ordered Zn0.875Hg0.125Se0.875Te0.125 in P3m1, [0001] axis strained uniaxially by +2% by r2SCAN -> E_strained − E_unstrained 2.833 meV/atom, uniaxial stress (tension positive) 1.967 GPa
Ti3RuCoCu in I4/mmm, ε_biax = +0.75% in the (001) plane by PET-OMat-S (machine-learned potential) -> E_strained − E_unstrained 0.976 meV/atom, average in-plane stress (σ_xx + σ_yy)/2 (tensile > 0) 1.480 GPa
LaSO in Cmce, -1.2% biaxial strain in the (010) plane by SCAN -> E_strained − E_unstrained 3.291 meV/atom, average in-plane stress (σ_xx + σ_yy)/2 (tensile > 0) -2.139 GPa
Y3PbC in Pm-3m, ε_biax = +0.8% in the (110) plane by PET-MAD-S 1.6 (machine-learned potential) -> E_strained − E_unstrained 1.628 meV/atom, average in-plane stress (σ_xx + σ_yy)/2 (tensile > 0) 1.373 GPa
Pb4Cu4TeSSe4 in P-1, +2.4% biaxial strain in the (100) plane, other dimensions held by MACE-MPA-0 (machine-learned potential) -> E_strained − E_unstrained 6.763 meV/atom, average in-plane stress (σ_xx + σ_yy)/2 (tensile > 0) 1.668 GPa
Nb4CoPtAl6 in P-3m1, -1.6% biaxial strain in the (0001) plane by MACE-MPA-0 (machine-learned potential) -> E_strained − E_unstrained 7.927 meV/atom, average in-plane stress (σ_xx + σ_yy)/2 (tensile > 0) -5.276 GPa
hafnium dioxide in Pca2_1, [001] axis strained uniaxially by -0.75% by PET-OMat-S+D3(BJ) (machine-learned potential) -> E_strained − E_unstrained 0.656 meV/atom, uniaxial stress (tension positive) -2.545 GPa
ordered Al0.5In0.5B4P3Sb2 in Pm, under uniaxial strain of +2% in the [010] direction, other dimensions fixed by PET-OMat-S (machine-learned potential) -> E_strained − E_unstrained 3.775 meV/atom, uniaxial stress (tension positive) 3.639 GPa
ordered Sr0.5Ca1.5RuGa in Cm, strained +2.25% in shear between [010] and [100] by PET-OMAD-S (machine-learned potential) -> E_strained − E_unstrained 0.879 meV/atom, shear stress 0.401 GPa
HfPdNi2Si4 in Pm, +2.4% uniaxial strain along [001] by PET-OMat-S (machine-learned potential) -> E_strained − E_unstrained -0.633 meV/atom, uniaxial stress (tension positive) -0.462 GPa
Ti9Al3C2N in P-3m1, ε_biax = -1.2% in the (10-10) plane by MACE-MPA-0 (machine-learned potential) -> E_strained − E_unstrained 3.837 meV/atom, average in-plane stress (σ_xx + σ_yy)/2 (tensile > 0) -3.663 GPa
ZrPtSi in Pnma, +1.2% uniaxial strain along [100] by r2SCAN+SOC -> E_strained − E_unstrained 1.664 meV/atom, uniaxial stress (tension positive) 2.714 GPa
36H-SiC in P3m1, +1.5% uniaxial strain along [0001] by PET-OMAD-S (machine-learned potential) -> E_strained − E_unstrained 3.650 meV/atom, uniaxial stress (tension positive) 7.436 GPa
RbScGaF7 in Amm2, [001] axis strained uniaxially by -1.2% by PBEsol -> E_strained − E_unstrained 0.774 meV/atom, uniaxial stress (tension positive) -1.088 GPa
TaNiGa in P-62m, ε_biax = +1% in the (0001) plane by PET-OMat-S (machine-learned potential) -> E_strained − E_unstrained 1.125 meV/atom, average in-plane stress (σ_xx + σ_yy)/2 (tensile > 0) 1.097 GPa
Ti2Fe in I4/mmm, +1.5% biaxial strain in the (110) plane, other dimensions held by PET-OMat-S (machine-learned potential) -> E_strained − E_unstrained 5.878 meV/atom, average in-plane stress (σ_xx + σ_yy)/2 (tensile > 0) 4.310 GPa
KTaO3 in Pm-3m, +1% biaxial strain in the (110) plane, other dimensions held by MACE-MPA-0 (machine-learned potential) -> E_strained − E_unstrained 3.347 meV/atom, average in-plane stress (σ_xx + σ_yy)/2 (tensile > 0) 4.006 GPa
trimagnesium dinitride in P-3m1, ε_biax = +3% in the (11-20) plane by MACE-MPA-0 (machine-learned potential) -> E_strained − E_unstrained 12.72 meV/atom, average in-plane stress (σ_xx + σ_yy)/2 (tensile > 0) 5.597 GPa
delafossite PdCoO2 in R-3m, +1% uniaxial strain along [0001] by MACE-MPA-0 (machine-learned potential) -> E_strained − E_unstrained 0.988 meV/atom, uniaxial stress (tension positive) 2.759 GPa
Nb2Ru3Sn2 in R3m, +2.25% shear strain between [1-100] and [11-20] by PET-OMAD-S (machine-learned potential) -> E_strained − E_unstrained 2.222 meV/atom, shear stress 1.814 GPa
Ti5Al11 in P4mm, [110] axis strained uniaxially by +1.2% by EAM (force field) -> E_strained − E_unstrained 1.089 meV/atom, uniaxial stress (tension positive) 1.702 GPa
InAl7N2P6 in Pmm2, -2.4% uniaxial strain along [010] by PET-OMAD-S (machine-learned potential) -> E_strained − E_unstrained 4.525 meV/atom, uniaxial stress (tension positive) -3.350 GPa
C8H10 in Pbca, ε_biax = -1.5% in the (100) plane by PET-OMat-S+D3(BJ) (machine-learned potential) -> E_strained − E_unstrained 0.153 meV/atom, average in-plane stress (σ_xx + σ_yy)/2 (tensile > 0) -0.175 GPa
Hf2FeCo6 in C2/m, ε_biax = +3% in the (010) plane by PET-OMat-S (machine-learned potential) -> E_strained − E_unstrained 16.98 meV/atom, average in-plane stress (σ_xx + σ_yy)/2 (tensile > 0) 6.801 GPa